Simulation summary

At the LAK on r2SCAN geometries level, a Ga atom (neighbours O at 1.82, 1.84, 1.85 and 1.92 Å; nearest metal In at 3.03 Å; 2.58 Å from the defect) at interstitial H (charge 0; as H on metal; nearest metals Zn at 1.8 Å, Ga at 2.5 Å, Ga at 2.6 Å, Ga at 2.8 Å and Zn at 2.9 Å) in InGaZnO$_4$ (amorphous) (remark: a learned potential made the glass; the structure isn't a minimum in HSE06; this form is never the stable one in HSE06) shows a net s spin on the atom (in its PAW sphere) of -0.002 electrons, a net p spin on the atom (in its PAW sphere) of -0.004 electrons and a net d spin on the atom (in its PAW sphere) of 0.000 electrons.